First-principles data

Formula; System; Theory; Remark; Result
the reaction HCOOH* → COOH* + H* on Ru(0001) precovered with 1.3 PhEt per nm²; 1.59 nm² cell, PhEt: ethylbenzene; rev-vdW-DF2; this method missed its lab check on clean surfaces' barriers; "reaction barrier measured from the adsorbed reactant 0.23 eV; activation energy of the reverse reaction from the separately adsorbed products 1.32 eV"
the reaction MoHCp2* → MoH(Cp)* + (Cp)* on Mo(111); -; rev-vdW-DF2; "this method missed its lab check; the barrier may be too low, as DFT didn't follow the whole path; the barrier may be far too high, as the path may not begin at the reactant's lowest pose"; reaction barrier measured from the adsorbed reactant 0.68 eV